optB88-vdW run on 1T-HfSe2 [P-3m1] finished: lowest zone-center optical phonon frequency (negative if imaginary) = 101.3 cm-1
PET-OMat-S (machine-learned potential) run on In7P6As [R3m] finished: lowest zone-center optical phonon frequency (negative if imaginary) = 28.52 cm-1
SevenNet-0 (machine-learned potential) run on rhombohedral Zr4CaO8 [R-3m] finished: lowest zone-center optical phonon frequency (negative if imaginary) = 37.31 cm-1
PBE run on tetragonal Zn6CdBeS8 [P-42m] finished: lowest zone-center optical phonon frequency (negative if imaginary) = 56.45 cm-1, average electronic part of the relative permittivity = 5.886, mean long-wavelength refractive index = 2.426, linear birefringence (e-ray index minus o-ray index) = -0.004
PET-OMAD-S (machine-learned potential) run on cubic Al4P3N [P-43m] finished: lowest zone-center optical phonon frequency (negative if imaginary) = 147.4 cm-1
PBEsol run on monoclinic SnGe2SiO8 [P2/m], ε_biax = +1% in the (001) plane finished: lowest zone-center optical phonon frequency (negative if imaginary) = 142.5 cm-1, average electronic part of the relative permittivity = 4.316, mean long-wavelength refractive index = 2.078
PET-OMat-S (machine-learned potential) run on Li2TaNbO6 [R-3] finished: lowest zone-center optical phonon frequency (negative if imaginary) = -110.2 cm-1
SevenNet-0 (machine-learned potential) run on tetragonal HfCdCu2O4 [I4mm] finished: lowest zone-center optical phonon frequency (negative if imaginary) = -132.2 cm-1
LDA run on trigonal InCuS2 [P3m1], same cell size and shape as CuInSe2 finished: lowest zone-center optical phonon frequency (negative if imaginary) = 54.80 cm-1
PET-OMAD-S (machine-learned potential) run on MoSSe, nanosheet finished: lowest zone-center optical phonon frequency (negative if imaginary) = 201.2 cm-1
PBE run on AlB2-type YB2 [P6/mmm], +2% biaxial strain in the (0001) plane finished: lowest zone-center optical phonon frequency (negative if imaginary) = 340.9 cm-1
LDA run on cubic perovskite SnKI3, at 2 GPa (remark: doubtful: the k-mesh, or the interpolation on it, may be too coarse) finished: lowest zone-center optical phonon frequency (negative if imaginary) = -48.71 cm-1
SevenNet-l3i5 (machine-learned potential) run on rhombohedral Ni2CoFe [R-3m] finished: lowest zone-center optical phonon frequency (negative if imaginary) = 92.00 cm-1
SevenNet-l3i5 (machine-learned potential) run on orthorhombic In2Ca2O5 [Ima2] finished: lowest zone-center optical phonon frequency (negative if imaginary) = 28.85 cm-1
Tersoff (force field) run on wurtzite SiGe [P63mc], -2.4% biaxial strain in the (0001) plane finished: lowest zone-center optical phonon frequency (negative if imaginary) = 131.9 cm-1
PET-OMat-S+D3(BJ) (machine-learned potential) run on monoclinic ZrHf2S6 [C2/m], ε_biax = -1.5% in the (001) plane finished: lowest zone-center optical phonon frequency (negative if imaginary) = 56.54 cm-1
PBE run on AlN, nanosheet, in-plane strain: -0.8%, biaxial finished: lowest zone-center optical phonon frequency (negative if imaginary) = 401.1 cm-1
PBE+D3(BJ) run on Nb2S3Te [Pmn21] finished: lowest zone-center optical phonon frequency (negative if imaginary) = 16.44 cm-1
PBEsol run on MgAgAs-type PtTiGe finished: lowest zone-center optical phonon frequency (negative if imaginary) = 199.7 cm-1
SevenNet-0 (machine-learned potential) run on MgPb [P4/mmm], +3.6% biaxial strain in the (001) plane, other dimensions held (remark: doubtful: it relaxed to a cell whose proportions differ from the given one's by over 8%) finished: lowest zone-center optical phonon frequency (negative if imaginary) = 91.42 cm-1
optB88-vdW run on trigonal In2CO [P3m1] finished: lowest zone-center optical phonon frequency (negative if imaginary) = 72.17 cm-1
PET-OMat-S (machine-learned potential) run on tetragonal AlMnLu2O6 [P4/mmm] finished: lowest zone-center optical phonon frequency (negative if imaginary) = -160.3 cm-1
SevenNet-0 (machine-learned potential) run on trigonal ZnCdMgO3 [P3m1] finished: lowest zone-center optical phonon frequency (negative if imaginary) = 34.78 cm-1
rigid-ion Morse (force field) run on monoclinic SnGeSiO6 [P2] finished: lowest zone-center optical phonon frequency (negative if imaginary) = -38.52 cm-1
PBEsol run on trigonal ordered Cd0.5Zn0.5Te [P3m1], -1.5% strain applied along the [11-20] axis finished: lowest zone-center optical phonon frequency (negative if imaginary) = 31.93 cm-1
PBEsol run on hexagonal Zn2CdO3 [P6_3mc], +2.4% uniaxial deformation along [0001], cell otherwise fixed finished: lowest zone-center optical phonon frequency (negative if imaginary) = 32.65 cm-1
PBEsol run on rhombohedral Bi [R-3m], -1.5% biaxial strain in the (0001) plane finished: lowest zone-center optical phonon frequency (negative if imaginary) = 72.76 cm-1
MACE-MPA-0 (machine-learned potential) run on monoclinic LuLaO3 [P2_1/m] finished: lowest zone-center optical phonon frequency (negative if imaginary) = 72.76 cm-1
PBE run on cubic LaAlO3 [Pm-3m] finished: lowest zone-center optical phonon frequency (negative if imaginary) = 133.5 cm-1
CHGNet 0.3.0 (machine-learned potential) run on tetragonal Bi2O2Te [I4/mmm] finished: lowest zone-center optical phonon frequency (negative if imaginary) = 14.35 cm-1
PBE run on orthorhombic InNiAu2 [Pmmm] finished: lowest zone-center optical phonon frequency (negative if imaginary) = 60.66 cm-1
EAM (force field) run on orthorhombic WTi [Cmmm] finished: lowest zone-center optical phonon frequency (negative if imaginary) = 99.46 cm-1